Computed values

harmonic transition-state theory on RPBE//rev-vdW-DF2 run on the reaction Ru(chd)(CO)3* → Ru(chd)(CO)2* + CO* on Ru(0001) precovered with 7.5 H per nm², 1.59 nm² cell, chd: 1,3-cyclohexadiene (remark: may be too fast, as any rise to the separated fragments isn't counted) finished: log10 k_f(200 °C) in s⁻¹ = 12.3, log10 k_f(300 °C) in s⁻¹ = 12.5, log10 k_f(400 °C) in s⁻¹ = 12.6, log10(reaction probability per collision from the gas) at 300 °C, site blocking by the layer ignored = -0.7
harmonic transition-state theory on r²SCAN+rVV10//rev-vdW-DF2 run on splitting of adsorbed H2 into 2 adsorbed hydrogen atoms on the molybdenum (110) surface carrying 2.9 (CH3)3CN species per square nanometer, surface cell area 1.75 nm² (remark: the same calculation in rev-vdW-DF2 missed its lab check on clean surfaces' barriers; an adsorbed state may be short-lived; it may split as it lands) finished: log10 k_f(200 °C) in s⁻¹ = 13.0, log10 k_f(300 °C) in s⁻¹ = 13.0, log10 k_f(400 °C) in s⁻¹ = 13.0
harmonic transition-state theory on optB88-vdW//rev-vdW-DF2 run on ring cleavage of surface-bound cyclo[C(CH2CH3)(O)CCCHCH] to give the open-chain species CH3CH2C(C)(O)CHCHC* on Rh(211) (remark: the same calculation in rev-vdW-DF2 missed its lab check on barriers) finished: log10 k_f(200 °C) in s⁻¹ = 6.8, log10 k_f(300 °C) in s⁻¹ = 7.9, log10 k_f(400 °C) in s⁻¹ = 8.7, log10 k_r (s⁻¹) for the reverse reaction at 300 °C = 2.6